PBE0@PBE predicts that beta-TaNO [P21/c] has a calculated band gap of 3.95 eV. Experimentally, it has a band gap of 2.4 eV (powder, metal-loaded photocatalyst).

r2SCAN meta-GGA predicts that the point defect H(i)⁰ in GaAl2N3 [P2] (simulation box of 24 atoms) has a largest shift of a host atom of 0.323 Å.

DFT (PBE) gives TaWS2Se2 [P-6m2] (remark: doubtful) a density of states within about 0.4 eV of the Fermi level of 0.378 states/eV per atom.

DFT (PBE) predicts that a (11-20) film of YGa2 (about 13 Å thick, with Pb for the outermost Ga) has a work function of 3.92 eV.

EAM (force field) predicts that CoPtCu [P3m1] has a volume of 12.4 Å³ per atom.

r2SCAN meta-GGA gives Hf3ScN4 [Pm-3m] a volume of 11.5 Å³ per atom.

rev-vdW-DF2 gives a sheet of Pt2SSe3 [Pm] (2 layers) (remark: doubtful) an ionization potential of 5.52 eV.

DFT-LDA predicts that the point defect N(O) in CuO [P42/mmc] (25% N-doped) has a density of states within about 0.4 eV of the Fermi level of 0.447 states/eV per atom.

SCAN gives a film, in (100) orientation, of Ag3Sn (~7 Å thick, outermost Ag replaced by Au) a work function of 4.76 eV.

DFT (PBE) gives a film, in (110) orientation, of Al (~10 Å thick, outermost Al replaced by Cu) a work function of 4.25 eV.

DFT (PBEsol) predicts that rutile MoO2 (001) (film 7.9 angstroms in thickness) has a work function of 4.05 eV. When MoO2 (P21/c) is measured, the work function is 5.9 eV (photoemission spectroscopy).

DFT (PBEsol) predicts that VSb2 [I4/mcm] has a lattice constant a of 6.517 Å, a lattice constant c of 5.514 Å, a density of 8.352 g/cm³, a mean distance to the nearest neighbour of 2.797 Å and a shortest distance between two atoms of 2.757 Å. When VSb2 (I4/mcm) is measured, a = 6.555, c = 5.635 Å (CuAl2 type).